Task: estimate the HSE06@PBE result for Al2As3B3P2 (Cm).
Answer: calculated energy band gap 0.9 eV